According to WC, W3TiC2Si2 in No. 156 has a N(E) within ~0.2 eV of E_F of 0.455 states/eV per atom.
According to AM05, In2BNP2 in Cm (-0.75% uniaxial strain along [001]) has a N(E) within ~0.2 eV of E_F of 0.045 states/eV per atom.
At the rVV10+SOC level, CdI2-type GeTe2 shows a N(E) within ~0.2 eV of E_F of 0.632 states/eV per atom.
According to optB88-vdW, BaAg2Sn2 in No. 139 ((100) in-plane biaxial strain of +0.75%) has a N(E) within ~0.2 eV of E_F of 0.387 states/eV per atom, an elastic strain energy of 0.933 meV atom⁻¹ and a mean biaxial stress (tension positive) of 0.650 GPa.
According to DFT-HSE06, ZrGaSi in No. 187 has a N(E) within ~0.2 eV of E_F of 0.576 states/eV per atom and a Fermi velocity averaged over the Fermi surface of 6.482 10⁵ m/s.
At the WC level, TiNb2CN2 in No. 164 shows a N(E) within ~0.2 eV of E_F of 0.435 states/eV per atom.
According to DFT (LDA), CsCl-type RhZn has a N(E) within ~0.2 eV of E_F of 0.766 states/eV per atom, a Fermi velocity averaged over the Fermi surface of 4.787 10⁵ m/s, a Drude plasma energy ħω_p averaged over directions of 7.276 eV and a product of resistivity and electron mean free path, averaged over directions of 7.145 10⁻¹⁶ Ω m².
According to DFT-HSE06, ZrZnGa in No. 216 has a N(E) within ~0.2 eV of E_F of 0.415 states/eV per atom and a Fermi velocity averaged over the Fermi surface of 6.267 10⁵ m/s.
According to DFT (LDA), Pd2P in No. 225 has a N(E) within ~0.2 eV of E_F of 0.672 states/eV per atom, a Fermi velocity averaged over the Fermi surface of 5.724 10⁵ m/s, a Voigt–Reuss–Hill shear modulus of 36.99 GPa, a Hill-averaged Young's modulus of 104.3 GPa, a C11 of 228.8 GPa and a C12 of 176.4 GPa.
According to DFT (LDA), SrAgIn in C2/m has a N(E) within ~0.2 eV of E_F of 0.579 states/eV per atom.
According to TM, L11 CuNi in No. 166 has a N(E) within ~0.2 eV of E_F of 0.892 states/eV per atom, a Fermi velocity averaged over the Fermi surface of 3.384 10⁵ m/s and a largest single-site spin moment (m_max) of 0.061 μB.
According to HSE12s+SOC, RuRh in No. 141 has a N(E) within ~0.2 eV of E_F of 0.920 states/eV per atom and a Fermi velocity averaged over the Fermi surface of 5.649 10⁵ m/s.
At the DFT-r2SCAN level, Zr2Zn2GaGe in No. 187 shows a N(E) within ~0.2 eV of E_F of 0.270 states/eV per atom, a Drude plasma energy ħω_p averaged over directions of 3.727 eV, an in-plane Drude plasma frequency of 2.184 eV, an unscreened plasma frequency along c of 5.669 eV, a product of resistivity and electron mean free path, averaged over directions of 22.37 10⁻¹⁶ Ω m² and an in-plane ρλ product of 56.05 10⁻¹⁶ Ω m².
According to optB86b-vdW, Sr3CoO6 in No. 12 has a N(E) within ~0.2 eV of E_F of 0.765 states/eV per atom, an electron spin polarization in an energy window around E_F of -99.44 % and a largest single-site spin moment (m_max) of 1.435 μB.
According to DFT-PBEsol, Na2CuAsTe4 in No. 121 has a N(E) within ~0.2 eV of E_F of 0.684 states/eV per atom.
At the PBEsol+SOC level, NiCu2In in No. 123 shows a N(E) within ~0.2 eV of E_F of 0.483 states/eV per atom.
According to DFT-PBEsol, NiAuSn in No. 139 (ε = +1.5% along [100], all other strain components zero) has a N(E) within ~0.2 eV of E_F of 0.676 states/eV per atom, an elastic strain energy of 2.010 meV atom⁻¹ and a uniaxial stress (+ tensile, − compressive) of 2.428 GPa.
At the optB86b-vdW+SOC level, MoRu in No. 221 (at the lattice parameters of VRu) shows a N(E) within ~0.2 eV of E_F of 1.889 states/eV per atom.
At the mBEEF level, BaMg3 in P63/mmc shows a N(E) within ~0.2 eV of E_F of 0.909 states/eV per atom.
According to LAK, BaLa3 in No. 123 has a N(E) within ~0.2 eV of E_F of 1.436 states/eV per atom and a Fermi velocity averaged over the Fermi surface of 3.037 10⁵ m/s.
According to HISS, YbNi4Cd in No. 216 ((111) in-plane biaxial strain of -3%) has a N(E) within ~0.2 eV of E_F of 0.465 states/eV per atom, an elastic strain energy of 18.95 meV atom⁻¹ and a mean biaxial stress (tension positive) of -7.842 GPa.
According to DFT (LDA), Hf2Ti2Ru in R-3m has a N(E) within ~0.2 eV of E_F of 0.740 states/eV per atom.
At the DFT-PBEsol level, LaCo3Pd2 in No. 65 (uniaxial strain ∥ [010]: -2%) shows a N(E) within ~0.2 eV of E_F of 1.014 states/eV per atom, an electron spin polarization in an energy window around E_F of -65.24 %, a largest single-site spin moment (m_max) of 1.567 μB, an elastic strain energy of 3.424 meV atom⁻¹ and a uniaxial stress (+ tensile, − compressive) of -3.395 GPa.
According to DFT-PBEsol, CaCuSi3 in No. 107 has a N(E) within ~0.2 eV of E_F of 0.204 states/eV per atom, a Voigt–Reuss–Hill shear modulus of 47.43 GPa, a Hill-averaged Young's modulus of 121.5 GPa, a C11 of 137.2 GPa, a C12 of 68.07 GPa and a C13 of 65.40 GPa.